crystal, system, functional, remark, result
the reaction N2* → 2 N* on Al/Cu-terminated η2-CuAl(001) (axes b < c < a), -, harmonic transition-state theory on optB88-vdW//rev-vdW-DF2, the same calculation in rev-vdW-DF2 missed its lab check on barriers, "log10(kf/s⁻¹) at 200 °C -3.5; log10(kf/s⁻¹) at 300 °C -1.0; log10(kf/s⁻¹) at 400 °C 0.9; log10 of the reverse reaction rate per site in s⁻¹ at unit coverages and 300 °C -6.8; log10 γ at 300 °C, γ = reaction probability per gas-surface collision -13.9"
Hf0.5Zr0.5O2/SiO2 on Si(001), Hf atom (bonded to 5 O at 1.98 to 2.48 Å; 1.9 Å from the defect's centre; 0.8 Å into the amorphous SiO2 from the SiO2/Hf0.5Zr0.5O2 interface nearest the channel's lower face) at an O vacancy (charge 0; 0.1 Å into the amorphous SiO2 from the SiO2/Hf0.5Zr0.5O2 interface nearest the channel's lower face) in a stack, HSE, one small model of the interface, ground-state intrinsic atomic orbital charge q_IAO of Hf 1.19 e
"In-Ga-Zn oxide (amorphous, 1:4:1 metal atomic ratio)", "O atom (bonded to 3 Ga; 2.77 Å from the defect) at an O vacancy holding one H (charge -1; as H on metal; the missing O was bonded to 3 Ga; nearest metals Ga at 1.6 Å, Ga at 1.7 Å, Ga at 2.1 Å, Ga at 3.4 Å and Ga at 3.5 Å)", LAK on r2SCAN geometries, "such values missed their lab check; a learned potential made the glass; metals trap two of the electrons, and in HSE06 such forms are almost never as stable as charge +1", ¹⁷O quadrupolar coupling constant C_Q 4.79 MHz
reaction Ru(Me-amd)2(CO)2* → Ru(Me-amd)(CO)2* + Me-amd* on Ru(10-15) precovered with 23.6 B per nm², "1.69 nm² cell, Me-amd: N,N'-dimethylacetamidinate", RPBE//rev-vdW-DF2, this method puts whole depositions too far uphill; the search may have missed a lower arrangement of the layer, reaction energy with each species adsorbed separately -3.50 eV
pseudomorphic Ge on Si(001), Ge atom (bonded to 2 Si at 2.41 to 2.57 Å and 2 Ge at 2.44 Å; 4.2 Å from the defect's centre; 0.6 Å into the Ge from the interface) at interstitial H (charge -1; 1.9 Å into the Si from the interface) in a stack, HSE06 ΔSCF, atoms' shifts narrowly missed their lab check; one small model of the interface, Ge 2p core-level shift relative to the mean binding energy inside defect-free Ge -0.66 eV
"In-Ga-Zn oxide (amorphous, 1:3:6 metal atomic ratio)", "O atom (bonded to 2 Ga and 2 Zn; 2.59 Å from the defect) at an O vacancy with one H 4.0 Å away (charge -1; as H on metal; the missing O was bonded to 2 Ga and 2 Zn; the metals nearest to the vacant site are Ga at 1.3 Å, Zn at 1.8 Å, Zn at 2.0 Å, Zn at 3.1 Å and Ga at 3.6 Å)", HSE06 on r2SCAN geometries, "such values missed their lab check; a learned potential made the glass; metals trap two of the electrons, and in HSE06 such forms are almost never as stable as charge +1; includes a lasting rearrangement of the glass", ¹⁷O quadrupolar coupling constant C_Q 4.28 MHz
a-In₂O₃, "O atom (bonded to 3 In; 1.67 Å from the defect) at interstitial H (charge -1; as a hydroxyl; nearest metals In at 2.5 Å, In at 2.6 Å, In at 2.7 Å, In at 2.8 Å and In at 2.9 Å)", r²SCAN, "not checked against measurements; a learned potential made the glass; it may ionize in a larger cell; metals trap two of the electrons, and in HSE06 such forms are almost never as stable as charge +1; includes a lasting rearrangement of the glass; without the cell's charged background, about 0.2 eV higher per unit of positive charge; with the core hole its sign may differ", "initial-state O 1s core-level binding energy shift relative to the O average in the defect-free film 0.16 eV; ΔEB(O 1s, initial state) with respect to the same site in the defect-free cell 0.42 eV"
amorphous Al₂O₃ on single-layer MoS₂, Al atom (bonded to 4 O at 1.81 to 1.85 Å and 1 F at 2.04 Å; bonded to the added F; 3.0 Å into the amorphous Al2O3 from the interface) at an O dangling bond (backed by two Al) with F in place of the O (charge 0; 2.0 Å into the amorphous Al2O3 from the interface) in a stack, r2SCAN ΔSCF on HSE06+D3(BJ) geometries, atoms' shifts narrowly missed their lab check; one small model of the interface; the frozen core made Al's shifts 12% off in test molecules, Al 2p core-level shift with respect to the mean binding energy in the interior of a-Al₂O₃ without the defect 0.29 eV